DFT results

Within harmonic transition-state theory on optB88-vdW//rev-vdW-DF2, CH3C(CH)OH* → CH3C(CH)O* + H* on Cu(111) (remark: the same calculation in rev-vdW-DF2 missed its lab check on barriers) is found to have a log10 of the forward rate constant in s⁻¹ (200 °C) of 6.0, a log10 of the forward rate constant in s⁻¹ (300 °C) of 7.2, a log10 of the forward rate constant in s⁻¹ (400 °C) of 8.1 and a log10 of the backward rate constant in s⁻¹ (300 °C, per site at unit coverages) of 5.5. Within r2SCAN+rVV10, a tetragonal BaTiO3(001) film (space group P4mm) between two short-circuited SrO-terminated SrRuO3(001) electrodes (film: 17 cation layers, termination: TiO2, biaxial strain: -2%, electrodes: SrRuO3 (cubic perovskite) strained to the film, model: abrupt single-domain, layer order: interface to interface in the direction of P) (remark: not checked against measurements) is found to have a density of states at the Fermi level in cation plane 13 of 3.3e-05 per eV per cation, a density of states at the Fermi level in cation plane 14 of 4.9e-06 per eV per cation, a density of states at the Fermi level in cation plane 15 of 0.00070 per eV per cation, a density of states at the Fermi level in cation plane 16 of 0.00078 per eV per cation and a density of states at the Fermi level in cation plane 17 of 0.024 per eV per cation. The recoil ejection of SiF from the surface of Si(111), with one H on each top Si atom, then modified (H replaced by F: 2.6 per nm²) (kick along the outward normal to the group SiF as a whole, which has 3 Si-Si bonds to the surface and whose Si lies 1.62 Å below the highest atom, 1.15 nm² cell at 0 K, one trajectory after a recoil of 7.678 eV) was studied in r2SCAN molecular dynamics, where its force pulling the SiF back (at 10.3 fs) equals 3.77 eV/Å, its force pulling the SiF back (at 20.8 fs) equals 4.87 eV/Å, its force pulling the SiF back (at 34.3 fs) equals 2.67 eV/Å, its force pulling the SiF back (at 52.3 fs) equals 1.16 eV/Å, its force pulling the SiF back (at 74.8 fs) equals 1.23 eV/Å and its force pulling the SiF back (at 107.8 fs) equals 0.60 eV/Å. Within ωB97M-V//ωB97X-D3(BJ), e + AlH(OSiH3) → SiH3O + AlH+ + 2e (dissociative ionization, gas phase) (remark: not checked against measurements) is found to have a thermochemical threshold energy at 0 K of 12.33 eV. An O atom (bonded to 3 Ga; 3.74 Å from the defect) at an O vacancy holding two H (charge +2; as one H on metal and a hydroxyl; the missing O was bonded to 3 Ga; nearest metals Ga at 1.8 Å, Ga at 1.9 Å, Ga at 2.4 Å, Ga at 3.1 Å and Ga at 3.5 Å) in am-Ga2O3 was studied in r2SCAN (remark: such values missed their lab check; a learned potential made the glass), where its quadrupole coupling C_Q of ¹⁷O equals 5.85 MHz and its field-gradient asymmetry η equals 0.60. Within PBE0-D3(BJ)//ωB97X-D3(BJ), an intermediate of the gas-phase ligand exchange MoCp(CO)2(NO) + AlCl3 → MoCl(CO)2(NO) + AlCpCl2 (singlet spin state, old bonds retained alongside the new) (remark: not checked against measurements) is found to have an enthalpy at 298 K relative to the separated reactants of -30.4 kJ/mol. An In-for-Hf substitution in monoclinic hafnium oxide (charge +1, spin 1, about C1 symmetry, nucleus: In with 7 O at 2.08 to 2.50 Å, part of the defect, 2.21 Å from the atom with the most spin) was studied in DD-PBE0 on HSE06 geometries (remark: a lower, rearranged state exists), where its net spin on the atom (in its Voronoi cell) equals -0.002 electrons. An O atom (bonded to 3 In and 1 Zn; 3.85 Å from the defect) at an O vacancy holding two H (charge 0; as two H on metals; the missing O was bonded to 2 In and 1 Ga; nearest metals Ga at 1.7 Å, In at 2.0 Å, In at 2.4 Å, Ga at 3.3 Å and Zn at 3.8 Å) in a-InGaZnO4 at a low density of 4.75 g/cm³ was studied in r2SCAN (remark: not checked against measurements; a learned potential made the glass; with the core hole its sign may differ), where its initial-state O 1s binding-energy shift (relative to its element's mean in the defect-free film) equals 0.19 eV and its initial-state O 1s binding-energy shift (relative to the same atom without the defect) equals -0.35 eV. O vacancy decorated with 2 F atoms near the amorphous SiO2/amorphous InGaZnO4 interface (0.3 Å from interface 1 on the amorphous SiO2 side) was studied in HSE06 (remark: one site in one model; this method missed its lab check), where its isotropic O-17 hyperfine coupling of the atom with the most spin (charge state +1) equals -25.6 MHz. InGaZnO4 (R3m) with Nb on 11.1% of the Ga sites (1.4×10²¹ cm⁻³) (crystal with Ga and Zn in separate layers, periodic array of neutral dopants, at the undoped r2SCAN lattice, site symmetry m, no spin-orbit coupling) was studied in HSE06 on r2SCAN geometries (remark: not checked against measurements; another form is close in energy, and other methods may prefer it), where its Fermi level above the conduction band edge (undoped host with as many electrons in jellium) equals 1.374 eV. *SiH2OH → *SiH2 + *OH on the Si-terminated (112) facet of tetragonal-phase WSi2 was studied in harmonic transition-state theory on r2SCAN+rVV10//rev-vdW-DF2 (remark: the same calculation in rev-vdW-DF2 missed its lab check on barriers), where its log10 of the forward rate constant in s⁻¹ (200 °C) equals 11.7, its log10 of the forward rate constant in s⁻¹ (300 °C) equals 11.9, its log10 of the forward rate constant in s⁻¹ (400 °C) equals 12.0 and its log10 of the backward rate constant in s⁻¹ (300 °C, per site at unit coverages) equals 7.6. The etch step *WO + *F → WOF(g) (the W is an adatom, and takes F from the terrace) on W(110) with a terrace F density of 0.9 per nm² (1.13 nm² supercell) was studied in r2SCAN+rVV10 (remark: not checked against measurements; the open-shell product is less sure), where its overall barrier (largest rise from any state to a later one, desorption included) equals 6.48 eV. cyclo[CH2CH2CH2CHCH2CH2CHCH] adsorbed on Si-terminated IrSi(011) (axes b < a < c) was studied in rev-vdW-DF2 (remark: this method missed its lab check), where its formation energy (against CH4(g) and H2(g)) equals 5.55 eV. Within HSE06 on r2SCAN geometries, an O atom (neighbours Ga at 1.88 Å (which has 4 O), Ga at 1.94 Å (5 O), In at 2.12 Å (5 O); 2.93 Å from the defect) at an O vacancy (charge 0; the missing O was bonded to 3 In and 1 Ga; nearest metals Ga at 1.6 Å, In at 1.9 Å, In at 2.4 Å, In at 2.5 Å and In at 3.7 Å) in amorphous indium gallium oxide with an atomic In:Ga ratio of 3:1 (remark: such values missed their lab check; a learned potential made the glass) is found to have a quadrupole coupling C_Q of ¹⁷O of 6.76 MHz and a field-gradient asymmetry η of 0.36. H2S adsorbed on bare zinc-blende ZnS(110) (undissociated, 0.82 molecules/nm²) was studied in r2SCAN+rVV10, where its deformation energy of the surface equals 0.22 eV, its deformation energy of the adsorbate equals 0.01 eV, its interaction energy of the deformed adsorbate and surface equals -1.07 eV, its nonlocal dispersion term of the adsorption energy equals -0.16 eV, its zero-point energy change on adsorption equals 0.08 eV and its highest harmonic wavenumber of the adsorbate equals 2492 cm-1. One Kr atom in hydrogen-free a-SiOC containing 9 at.% carbon (Si42C10O64 cell) (at one supercell's bottleneck, ringed by 10 Si, 1 C and 9 O atoms and centred 2.31 Å from the nearest atom of the empty host, with a closest Kr–O contact of 2.62 Å) was studied in transition-state theory on r2SCAN+rVV10 (remark: not checked against measurements; the glass is a bond-switching model; may hold only below about 10^4 Pa; uncertain by an order of magnitude or more; a real film may be far more permeable), where its log10 of the permeability in mol/(m s Pa) (that cell's, dilute gas, 25 °C) equals -37.7.